Simulation summary

At the transition-state theory on ωB97M-V//r2SCAN+rVV10 level, (cyclopentadienyl)tris(dimethylamido)hafnium adsorbed on OH-terminated 4H-SiC(0001) (one OH per surface Si atom) (0.98 nm² cell, gas at 10 Pa) (remark: not checked against measurements; on the hexagonally stacked one of this polytype's two terraces) shows a log10 of the equilibrium fractional coverage by the intact molecule, ignoring reactions (250 °C) of -7.7. According to r2SCAN+rVV10, B2H6 adsorbed on Ge(100)-(2×1) with H-Ge-Ge-H surface dimers (one H per dimer atom) (1.28 nm² cell) has a change in the cell's dipole moment on adsorption (positive if its positive end points outward) of -0.01 e Å, a zero-point correction to the adsorption energy of 0.02 eV and a harmonic entropy of adsorption (250 °C, 1 bar) of -114 J/(mol K). According to transition-state theory on rev-vdW-DF2//r2SCAN+rVV10, bis(ethylcyclopentadienyl)ruthenium adsorbed on HfO₂(1̄11) (monoclinic, hydroxylated, terminal OH 2.3/nm², bridging OH 2.3/nm²) (1.31 nm² cell, gas at 10 Pa) (remark: not checked against measurements) has a log10 of the equilibrium fractional coverage by the intact molecule, ignoring reactions (250 °C) of -6.3. According to optB88-vdW//r2SCAN+rVV10, the reaction Si-H* + SiH3Cl → Si-SiH3* + HCl on 2×1 reconstruction of the Si₀.₅Ge₀.₅ (100) surface terminated with one hydrogen per dimerized atom (1.22 nm² cell) (remark: r2SCAN+rVV10 missed its lab check on barriers; one random arrangement of the alloy) has an activation barrier (from the adsorbed state) of 1.74 eV and a transition-state energy (relative to the separated reactants) of 1.39 eV.